* Li3AgPu2S6 [C2/m, No. 12]: r²SCAN shifted to the HSE06 gap refractive index in the long-wavelength limit 2.89, electronic dielectric constant 8.33, refractive index at a wavelength of 589 nm 2.51, double refraction at long wavelengths 0.489, birefringence (λ = 589 nm) 0.360, optical absorption edge at 1 μm⁻¹ (direct transitions only) 1.35 eV
* Cs2SnP2 [Ibam, No. 72]: r²SCAN+rVV10 shifted to the HSE06 gap refractive index in the long-wavelength limit 2.41, electronic dielectric constant 5.83, refractive index at a wavelength of 589 nm 2.68, double refraction at long wavelengths 0.267, birefringence (λ = 589 nm) 0.353, optical absorption edge at 1 μm⁻¹ (direct transitions only) 2.45 eV
* Li2PbRh2O6 [C2/m, No. 12]: r²SCAN shifted to the HSE06 gap refractive index in the long-wavelength limit 2.54, electronic dielectric constant 6.44, refractive index at a wavelength of 589 nm 2.85, double refraction at long wavelengths 0.638, birefringence (λ = 589 nm) 0.964, optical absorption edge at 1 μm⁻¹ (direct transitions only) 2.68 eV
* RbCeScCl6 [C2/c, No. 15]: r²SCAN+U shifted to the HSE06 gap refractive index in the long-wavelength limit 1.81, electronic dielectric constant 3.28, refractive index at a wavelength of 589 nm 1.59, double refraction at long wavelengths 0.465, birefringence (λ = 589 nm) 0.244, optical absorption edge at 1 μm⁻¹ (direct transitions only) 1.46 eV